[DD-PBE0 on HSE06 geometries] wurtzite AlN (P63mc), Zn on Al's site next to Zn on Al's site, charge 0, spin 1, about Cs symmetry, nucleus: Al with 4 N at 1.87 to 1.90 Å, 1.87 Å from the atom with the most spin, mean of 2 alike (remark: sensitive to the k-mesh): ²⁷Al quadrupolar coupling constant = 4.33 MHz, integrated spin magnetization in the atom's Voronoi volume = -0.002 electrons